Simulation summary

Task: estimate the DFT-r2SCAN result for a neutral missing hafnium atom (V_{Hf}) in Hf4MgN5 [I4/m] (30 atoms/cell).
Answer: average outward displacement of the defect's nearest neighbors 0.116 Å and maximum host-atom displacement 0.152 Å

Task: estimate the DFT-r2SCAN result for a neutral missing gold atom (V_{Au}) in Au2MgY [P4/mmm] (32 atoms/cell) (remark: doubtful: a label or description may not fit the structure that was computed).
Answer: average outward displacement of the defect's nearest neighbors -0.032 Å

Q: What does DFT-HSE06 give for a neutral missing tellurium atom (V_{Te}) (next to 2 Cd and 2 Mg) in ordered Mg0.5Cd0.25Zn0.25Te [Pmm2] (32 atoms/cell)?
A: The average outward displacement of the defect's nearest neighbors is -0.207 Å and the maximum host-atom displacement is 0.850 Å.

Task: estimate the DFT-r2SCAN result for a neutral hafnium antisite on the barium site (Hf_{Ba}) in Ba2FeHfO6 [Fm-3m] (30 atoms/cell).
Answer: average outward displacement of the defect's nearest neighbors -0.162 Å and maximum host-atom displacement 1.231 Å

Q: What does DFT-HSE06 give for a neutral missing lithium atom (V_{Li}) (site 5 of 5) in Li8O16Se3Te [P2] (28 atoms/cell) (remark: doubtful: the cell, or its vacuum, may be too small for this result)?
A: The average outward displacement of the defect's nearest neighbors is 0.086 Å and the maximum host-atom displacement is 0.197 Å.

Task: estimate the DFT-r2SCAN result for a neutral missing platinum atom (V_{Pt}) (site 1 of 3) in Ba2Ge3NiPt4 [P-4m2] (30 atoms/cell).
Answer: average outward displacement of the defect's nearest neighbors 0.045 Å and maximum host-atom displacement 0.182 Å

Task: estimate the DFT-r2SCAN result for a neutral Au vacancy in NaAuGe [Imm2] (24-atom cell).
Answer: average outward displacement of the defect's nearest neighbors 0.095 Å and maximum host-atom displacement 0.128 Å

Q: What does DFT-PBEsol give for a neutral missing mercury atom (V_{Hg}) in HgNa2Se2 [I4/mmm] (25 atoms/cell)?
A: The average outward displacement of the defect's nearest neighbors is -0.052 Å and the maximum host-atom displacement is 0.187 Å.